Calculated properties

crystal & symmetry & case & functional & remark & result \\
\hline
amorphous In-Ga-Zn oxide (In:Ga:Zn = 3:2:1) & - & 24 Ga atoms, defect-free, quenched sample 3 & r2SCAN & not checked against measurements; a learned potential made the glass & rms deviation of per-atom initial-state Ga 1s shifts from their mean 0.18 eV; most negative Ga 1s core-level binding-energy shift from the average (initial-state approximation) -0.48 eV; max. initial-state Ga 1s BE shift (vs. the mean of these Ga atoms) 0.34 eV \\
reaction SiHCl3* → SiHCl2* + Cl* on Si-terminated Mo3Si(110) precovered with 3.7 N(CH3)2 per nm² & - & 1.35 nm² cell & RPBE//rev-vdW-DF2 & the layer rearranges into a higher form than its reference, and a lower one may exist; the barrier may be too high, as the path starts above the reactants' lowest state; the search may have missed a lower arrangement of the layer; a lower path may have been missed; DFT didn't follow the whole path & reverse Ea relative to isolated adsorbed products 1.73 eV \\
the reaction Al(CH3)3* → Al(CH3)2* + CH3* on Al/Ni-terminated NiAl(110) precovered with 3.2 CH2CHCH2 per nm² & - & 0.94 nm² cell & RPBE//rev-vdW-DF2 & the saddle has no imaginary mode on a rigid slab & reverse Ea relative to isolated adsorbed products 0.79 eV \\
HfZrO4 & Pc & Si on Hf's site, polar orthorhombic phase, Hf and Zr in alternate (001) planes, charge -1, C1 symmetry, local vibrational mode: the only one, mainly a stretch of O-Si & r2SCAN & - & fraction of the mode's kinetic energy on one O atom 1.67 Å from the defect Si atom 0.62; fraction of the mode's kinetic energy localized on the defect's Si atom 0.20 \\
hafnon (hafnium silicate) & - & nearest-neighbor Si_Hf–V_O pair, charge +1, spin 1/2, about Cs symmetry, nucleus: Si with 3 O at 1.62 to 1.63 Å, with the most spin & PBEsol on HSE06 geometries & this charge is never the stable one; the isotropic part lacks core polarization & ²⁹Si isotropic hf coupling (Axx + Ayy + Azz)/3 -670 MHz; ²⁹Si anisotropic hyperfine parameter b (with A∥ = a + 2b) -44.8 MHz \\
diamond (carbon) & - & Pt_C, net spin 3 μB at charge -1 and 2 μB at charge -2 & HSE06 & - & ΔQ (-1/-2) 1.46 amu^½ Å; maximum displacement of any atom between the q = -1 and q = -2 geometries 0.10 Å \\
monoclinic HfO2 with a fluorinated (001) face carrying bridging fluorine at an areal density of 7.6 nm⁻² & - & F atom (in C5HF6O2; bonded to C, and to Hf of the surface) of reacted hexafluoroacetylacetone (enol) (split into C5HF6O2 (on Hf) and H (on O)), coverage 0.95 per nm² & r²SCAN+rVV10 & one of several forms of this termination; the surface is metastable, as it has a lower form; other products may be lower & F-C bond distance 1.39 Å; F(adsorbate)-Hf(surface) bond distance 2.48 Å; vertical offset Δz from the highest non-H atom of the pre-adsorption surface 1.1 Å \\
diamond cubic silicon & Fd-3m, cubic & nearest-neighbor Au_Si–Fe_i pair, charge -1, spin 2, about Cs symmetry, nucleus: Si with 4 Si at 2.34 to 2.41 Å and 1 Fe at 2.57 Å, 2.57 Å from the atom with the most spin & DD-PBE0 on HSE06 geometries & the ground state is unsure; the isotropic part lacks core polarization & ²⁹Si isotropic hf coupling (Axx + Ayy + Azz)/3 -5.76 MHz; ²⁹Si anisotropic hyperfine parameter b (with A∥ = a + 2b) 0.86 MHz \\
4H-SiC & P63mc & Ta on Si's site, 4H polytype, charge 0, spin 1/2, on the quasi-cubic site of Si, about C1 symmetry, nucleus: Si with 4 C at 1.85 to 1.89 Å, 3.15 Å from the atom with the most spin, mean of 2 alike & DD-PBE0 on HSE06 geometries & not fully relaxed & Voronoi atomic spin population ρ 0.018 electrons \\
clean w-ZnO(10-10) & - & reaction WF5* → WF4* + F* (further dissociation; following WF6 → WF5* + F*; the grafted W is bonded to one O of the surface), 1.34 nm² cell & r²SCAN+rVV10 & - & zero-point contribution to the activation energy from an intermediate -0.03 eV \\
H interstitial in an amorphous Sn-Zn mixed oxide (Sn:Zn = 1:1 by moles of metal) & - & mean over samples & DD-PBE0 & a learned potential made the glass; the activation energy is too high, to judge by measurements on In-Ga-Zn oxides & long-range migration barrier from the lowest-energy site, charge state +1 1.28 eV \\
gaseous SnH3(SH) & - & name: trihydrido(sulfanyl)tin & binary-encounter-Bethe (BEB) theory on G0W0 levels//ωB97X-D3(BJ) & not checked against measurements & total electron impact ionisation cross-section at 10 eV 0.0433 Å²; total electron impact ionisation cross-section at 12 eV 0.536 Å²; total electron impact ionisation cross-section at 15 eV 2.21 Å²; total electron impact ionisation cross-section at 20 eV 4.83 Å²; total electron impact ionisation cross-section at 30 eV 7.99 Å²; total electron impact ionisation cross-section at 50 eV 9.75 Å² \\